## thermal ALD of NiSi on Ni/Si-terminated NiSi(010) (axes b < a < c) from Ni(iPr-amd)2, then Si2H6, doses: 10 Pa for 2 s then 100 Pa for 10 s, with 5 s purges, iPr-amd: N,N'-diisopropylacetamidinate
a mean-field microkinetic model on rev-vdW-DF2 (worse than guessing on published processes) results
remark: this model missed its lab check; growth from the precursor alone may be false; the precursor already loosens a ligand as it lands; the model has no sink for the precursor's carbon, so any that stays limits growth; saturation is unsure, as dense layers rebuild the surface; no growth of NiSi, with solid C favoured; that may be false, as this functional puts deposition too far uphill
net growth per cycle of nickel at a deposition temperature of 100 °C: 0.00 atoms/nm²
net growth per cycle of silicon at a deposition temperature of 100 °C: 0.00 atoms/nm²
net growth per cycle of nickel at a deposition temperature of 200 °C: 0.00 atoms/nm²
net growth per cycle of silicon at a deposition temperature of 200 °C: 0.00 atoms/nm²

## Ir(100) with adsorbed CCCHCHCHCO
r²SCAN+rVV10//rev-vdW-DF2 results
remark: the same calculation in rev-vdW-DF2 missed its lab check
formation energy taking CH4(g), H2O(g) and H2(g) as reference states: 6.03 eV

## 3C-SiC (F-43m), Al on Si's site, net spin 1 μB at charge 0 and 0 μB at charge -1
DD-r²SCAN results
remark: such values missed their lab check
energy of the effective phonon mode at charge 0, 1D configuration coordinate for the 0/-1 transition: 50 meV
Franck–Condon energy E_FC in final charge state -1, from the ground-state geometry of initial charge state 0: 0.33 eV
Huang–Rhys factor in charge state -1, starting from the geometry of charge state 0: 4.2
energy of the effective phonon mode at charge -1, 1D configuration coordinate for the 0/-1 transition: 72 meV
emission FWHM at 0 K for electron capture in charge state 0: 0.43 eV

## AlTi2N (P63/mmc), Sn hopping between interstitial positions
DFT-r2SCAN results
m_Sn, lowest-energy state: 0 Bohr magnetons
relaxation volume Ω_rel of the lowest-energy state: 16.1 Å³
nearest tin-titanium separation in the lowest-energy state: 2.82 Å
nearest tin-aluminum separation in the lowest-energy state: 3.03 Å